We ran LC-ωPBE-D3(BJ)/SMD//B3LYP-D4 on the aqueous cleavage of the Si-Si bond of Si(OH)-Si under the dimer of a nine-atom cage cut from Si(100) and capped with H (a cluster model of silicon) by water (direct reaction in pure water with 3 more waters included explicitly, no intermediate adduct) (remark: this method missed its lab check; the change with temperature is unreliable) and found that its log10 of the Eyring rate per bond in s⁻¹ (80 °C, in pure water) is -4.3 and its log10 of the Eyring rate per bond in s⁻¹ (160 °C, in pure water) is -2.7.